First-principles data

* Mo(110), with half a layer of O in threefold hollows (2×1), then modified (added Cl: 7.2 per nm²), recoil ejection of Cl from the surface, chlorine at the very top of the slab, attached through 3 Cl–Mo bonds, recoiling perpendicularly outward, 0 K, 1.12 nm² cell: r2SCAN molecular dynamics (remark: this method missed its lab check on differences between elements' cohesive energies; the fragment may still share charge with the slab where its flight was stopped) threshold recoil energy 3.23 eV, ratio of the threshold recoil energy to the frozen-atom removal energy 1.06
* Si(110), with one H on each top Si atom, then modified (H replaced by F: 9.6 per nm²), recoil ejection of SiF from the surface, kick along the outward normal to the group SiF as a whole, which has 3 Si-Si bonds to the surface and whose Si lies 1.34 Å below the highest atom, 1.25 nm² cell at 0 K: r2SCAN molecular dynamics (remark: this method missed its lab check on differences between elements' cohesive energies; the threshold for a recoil of one of its atoms alone could be quite different) threshold recoil energy 8.48 eV, ratio of the threshold recoil energy to the frozen-atom removal energy 1.34
* initially adsorbate-free Cu(111) slab with H added at an areal density of 13.7 nm⁻², recoil ejection of H from the surface, hydrogen at the very top of the slab, attached through 3 H–Cu bonds, recoiling perpendicularly outward, 0 K, 0.66 nm² cell: r2SCAN molecular dynamics (remark: this method missed its lab check on differences between elements' cohesive energies) threshold recoil energy 2.69 eV, ratio of the threshold recoil energy to the frozen-atom removal energy 1.01
* α-cristobalite SiO2(101) with 4.9 single silanols per nm², then modified (OH replaced by Cl: 1.2 per nm²), recoil ejection of Si from the surface, outward normal impulse on the silicon atom, bound to the surface via 4 oxygen neighbors and recessed 2.77 Å from the highest atom, 1.63 nm² simulation cell at 0 K: r2SCAN molecular dynamics (remark: not checked against measurements; it probably has to squeeze past another atom) threshold recoil energy 29.7 eV, ratio of the threshold recoil energy to the frozen-atom removal energy 1.38